{"formula": "cubic Sc2O3", "sg": "Ia-3", "case": "Ca migration by the vacancy mechanism, path: the lowest for long-range travel, on Sc's site, paired with a vacancy of Sc, charge -4", "xc": "PBEsol", "remark": "the pair may not be bound; a rival form or path lies close; not checked against measurements", "lowest principal value of the saddle's elastic dipole less the ground state's orientation average (positive if it expands the crystal) [eV]": -7.3, "middle principal value of the saddle's elastic dipole less the ground state's orientation average (positive if it expands the crystal) [eV]": 3.6, "highest principal value of the saddle's elastic dipole less the ground state's orientation average (positive if it expands the crystal) [eV]": 6.2}
{"formula": "InP", "case": "diffusion of interstitial K, path: the lowest for long-range travel, charge +1", "xc": "r2SCAN", "remark": "this method missed its lab check", "lowest principal value of the saddle's elastic dipole less the ground state's orientation average (positive if it expands the crystal) [eV]": -6.7, "middle principal value of the saddle's elastic dipole less the ground state's orientation average (positive if it expands the crystal) [eV]": 7.4, "highest principal value of the saddle's elastic dipole less the ground state's orientation average (positive if it expands the crystal) [eV]": 7.4}